Formula  System  Theory  Remark  Result
amorphous phase of InGaZnO4 (3 K/ps quench)  O atom (of a hydroxyl; neighbours Zn at 1.99 Å (which has 4 O), In at 2.32 Å (6 O); H at 0.962 Å; 0.96 Å from the defect) at interstitial H (charge -1; as a hydroxyl; nearest metals Zn at 2.5 Å, Ga at 2.7 Å, Ga at 2.8 Å, Zn at 2.8 Å and In at 2.9 Å)  HSE06 on r²SCAN geometries  such values missed their lab check; a learned potential made the glass; metals trap two of the electrons, and in HSE06 such forms are almost never as stable as charge +1  ¹⁷O quadrupolar coupling constant C_Q -7.01 MHz; EFG tensor asymmetry 0.28
amorphous Ga-Zn-O with Ga:Zn = 5:1  O atom (bonded to 3 Ga; to 4 Ga without the defect; 2.88 Å from the defect) at an O vacancy holding one H (charge -1; as H on metal; the missing O was bonded to 2 Ga and 2 Zn; nearest metals Ga at 1.4 Å, Ga at 1.7 Å, Ga at 2.1 Å, Ga at 3.0 Å and Ga at 3.6 Å)  HSE06 on r²SCAN geometries  such values missed their lab check; a learned potential made the glass; metals trap two of the electrons, and in HSE06 such forms are almost never as stable as charge +1  ¹⁷O quadrupolar coupling constant C_Q 4.79 MHz
In-Ga-Zn oxide (amorphous, 1:1:4 metal atomic ratio)  O atom (bonded to 2 In, 1 Ga and 1 Zn; 2.97 Å from the defect) at an O vacancy (charge +2; the missing O was bonded to 1 In and 3 Zn; nearest metals Zn at 2.0 Å, Zn at 2.3 Å, In at 2.4 Å, Zn at 2.6 Å and Zn at 3.3 Å)  r2SCAN  such values missed their lab check; a learned potential made the glass  ¹⁷O quadrupolar coupling constant C_Q 2.46 MHz; EFG tensor asymmetry 0.82
amorphous In-Ga-Zn oxide (In:Ga:Zn = 1:3:2)  O atom (bonded to 1 Ga and 3 Zn; 3.21 Å from the defect) at an O vacancy holding one H (charge +1; as H on metal; the missing O was bonded to 1 In, 1 Ga and 1 Zn; nearest metals Zn at 1.7 Å, Ga at 2.0 Å, In at 2.6 Å, Ga at 3.1 Å and Ga at 3.2 Å)  HSE06 on r²SCAN geometries  such values missed their lab check; a learned potential made the glass  ¹⁷O quadrupolar coupling constant C_Q -2.93 MHz